Computed values

crystal; symmetry; system; method; result
orthorhombic Na3VOS3; Cmc2_1, No. 36; n-type carriers; HSE06 + spin-orbit coupling; "maximum PF/τ at room temperature 8.9 ×10¹⁰ W/(m K² s); maximum PF/τ at 600 K 11 ×10¹⁰ W/(m K² s); maximum PF/τ at 900 K 11 ×10¹⁰ W/(m K² s)"
double perovskite Ba2YSbO6; Fm-3m; electrons; r²SCAN + spin-orbit coupling; (S²σ/τ)_max at room temperature subject to abs(S) ≥ 100 μV/K 4.9 ×10¹⁰ W/(m K² s)